Pt2AuS4 (No. 10) by r2SCAN → EFG V_zz (Au) -23.8 ×10²¹ V/m², EFG asymmetry parameter η at the Au site 0.80, magnitude of e²qQ/h at the Au site 315 MHz, highest-frequency Au NQR line 174 MHz
SrIrGe (No. 194) by r2SCAN → EFG V_zz (Ir) 13.3 ×10²¹ V/m², EFG asymmetry parameter η at the Ir site 0.00
HfRhIrCu (No. 47) by r2SCAN → EFG V_zz (Ir) -12.8 ×10²¹ V/m², EFG asymmetry parameter η at the Ir site 0.73, magnitude of e²qQ/h at the Ir site 253 MHz, highest-frequency Ir NQR line 137 MHz
AuAsSe (No. 14) by r2SCAN+rVV10 → EFG V_zz (Au) 28.7 ×10²¹ V/m², EFG asymmetry parameter η at the Au site 0.20, magnitude of e²qQ/h at the Au site 380 MHz, highest-frequency Au NQR line 191 MHz
NiIr (No. 123) by r2SCAN → EFG V_zz (Ir) 7.06 ×10²¹ V/m², EFG asymmetry parameter η at the Ir site 0.00
Ba2PtIn2 (No. 12) by r2SCAN → EFG V_zz (Pt) -20.9 ×10²¹ V/m², EFG asymmetry parameter η at the Pt site 0.22
YAgAu2Ga2 (No. 164) by r2SCAN → EFG V_zz (Au) 16.1 ×10²¹ V/m², EFG asymmetry parameter η at the Au site 0.00, magnitude of e²qQ/h at the Au site 212 MHz, highest-frequency Au NQR line 106 MHz
La2TaPt4Ge3 (No. 115) by r2SCAN → EFG V_zz (La) -3.82 ×10²¹ V/m²
YIrO5 (No. 15) by r2SCAN → EFG V_zz (Ir) -17.6 ×10²¹ V/m², EFG asymmetry parameter η at the Ir site 0.13, magnitude of e²qQ/h at the Ir site 348 MHz, highest-frequency Ir NQR line 175 MHz
KAuThSe3 (No. 63) by r2SCAN+rVV10 → EFG V_zz (Au) -9.44 ×10²¹ V/m², EFG asymmetry parameter η at the Au site 0.41
Gd2Pt (Pnma) by r2SCAN → EFG V_zz (Pt) -14.2 ×10²¹ V/m², EFG asymmetry parameter η at the Pt site 0.64
Pt2CrAl (No. 123) by r2SCAN → EFG V_zz (Pt) -12.8 ×10²¹ V/m², EFG asymmetry parameter η at the Pt site 0.58
La2RhIrIn4 (Amm2) by r2SCAN → EFG V_zz (Ir) 32.1 ×10²¹ V/m², EFG asymmetry parameter η at the Ir site 0.36, magnitude of e²qQ/h at the Ir site 633 MHz, highest-frequency Ir NQR line 323 MHz
SrLaAuTe2Se (No. 63) by r2SCAN+rVV10 → EFG V_zz (Au) -8.94 ×10²¹ V/m², EFG asymmetry parameter η at the Au site 0.56, magnitude of e²qQ/h at the Au site 118 MHz, highest-frequency Au NQR line 62.1 MHz
Au3SbS3 (No. 161) by r2SCAN → EFG V_zz (Au) -48.0 ×10²¹ V/m², EFG asymmetry parameter η at the Au site 0.24, magnitude of e²qQ/h at the Au site 635 MHz, highest-frequency Au NQR line 320 MHz
Sr2Au3Sn6 (No. 189) by r2SCAN → EFG V_zz (Au) -6.19 ×10²¹ V/m², EFG asymmetry parameter η at the Au site 0.62
LaRhIrSnP (No. 129) by r2SCAN → EFG V_zz (Ir) -9.99 ×10²¹ V/m², EFG asymmetry parameter η at the Ir site 0.00, magnitude of e²qQ/h at the Ir site 197 MHz, highest-frequency Ir NQR line 98.5 MHz
RbLaHgS3 (Cmcm) by r2SCAN+rVV10 → EFG V_zz (Hg) -26.0 ×10²¹ V/m², EFG asymmetry parameter η at the Hg site 0.17, magnitude of e²qQ/h at the Hg site 244 MHz, highest-frequency Hg NQR line 122 MHz
IrZn3 (Pmmn) by r2SCAN → EFG V_zz (Ir) -4.52 ×10²¹ V/m², EFG asymmetry parameter η at the Ir site 0.45, magnitude of e²qQ/h at the Ir site 89.1 MHz, highest-frequency Ir NQR line 46.0 MHz
Sr2IrAgC (No. 123) by r2SCAN → EFG V_zz (Ir) -89.8 ×10²¹ V/m², EFG asymmetry parameter η at the Ir site 0.00
U2Pt2In (P4/mbm) by r2SCAN → EFG V_zz (Pt) 28.1 ×10²¹ V/m², EFG asymmetry parameter η at the Pt site 0.42
LaOsGeSi (No. 11) by r2SCAN → EFG V_zz (Os) -10.5 ×10²¹ V/m², EFG asymmetry parameter η at the Os site 0.62
La2Pd4AuSi3 (P-4m2) by r2SCAN → EFG V_zz (Au) 17.2 ×10²¹ V/m², EFG asymmetry parameter η at the Au site 0.00
Ca2Pt2In3 (No. 12) by r2SCAN → EFG V_zz (Pt) 15.6 ×10²¹ V/m², EFG asymmetry parameter η at the Pt site 0.15
AgAu2Sn3 (No. 62) by r2SCAN → EFG V_zz (Ag) -1.66 ×10²¹ V/m², EFG asymmetry parameter η at the Ag site 0.94
Ca4AuInN2 (Amm2) by r2SCAN → EFG V_zz (Au) -34.7 ×10²¹ V/m², EFG asymmetry parameter η at the Au site 0.26, magnitude of e²qQ/h at the Au site 459 MHz, highest-frequency Au NQR line 232 MHz
Hg2UF6 (No. 162) by r2SCAN+rVV10 → EFG V_zz (Hg) 2.04 ×10²¹ V/m², EFG asymmetry parameter η at the Hg site 0.00, magnitude of e²qQ/h at the Hg site 19.1 MHz, highest-frequency Hg NQR line 9.56 MHz
PdPtSb (Pnma) by r2SCAN → EFG V_zz (Pt) -6.46 ×10²¹ V/m², EFG asymmetry parameter η at the Pt site 0.60
VCuAu2 (P4/mmm) by r2SCAN → EFG V_zz (Au) -5.06 ×10²¹ V/m², EFG asymmetry parameter η at the Au site 0.00, magnitude of e²qQ/h at the Au site 67.0 MHz, highest-frequency Au NQR line 33.5 MHz
Ir2InGa2 (P4/mbm) by r2SCAN → EFG V_zz (Ir) -11.8 ×10²¹ V/m², EFG asymmetry parameter η at the Ir site 0.84, magnitude of e²qQ/h at the Ir site 234 MHz, highest-frequency Ir NQR line 130 MHz
PbHgTi2O6 (No. 15) by r2SCAN → EFG V_zz (Hg) -56.4 ×10²¹ V/m², EFG asymmetry parameter η at the Hg site 0.14, magnitude of e²qQ/h at the Hg site 528 MHz, highest-frequency Hg NQR line 265 MHz
Pt2ZnAl2 (No. 127) by r2SCAN → EFG V_zz (Pt) 9.66 ×10²¹ V/m², EFG asymmetry parameter η at the Pt site 0.96